DFT results

Crystal	Symmetry	Method	Remark	Result
CrFe2Ru	#139	DFT-PBEsol	doubtful	unit cell dimension a 3.542 Å; cell length c 7.206 Å; density ρ 9.726 g cm⁻³; average nearest-neighbor distance 2.505 Å; minimum pair distance r_min around Ru sites 2.505 Å
Y3Co3Sn	#63	DFT-PBEsol	-	unit cell dimension a 4.179 Å; b 9.941 Å; cell length c 12.91 Å; density ρ 6.960 g cm⁻³; average nearest-neighbor distance 2.562 Å